First-principles data

| Formula | Symmetry | Functional | Calculated VBM–CBM gap [eV] |
|---|---|---|---|
| HfTa3Se8 | Pmmm | DFT-PBE | 0.00 |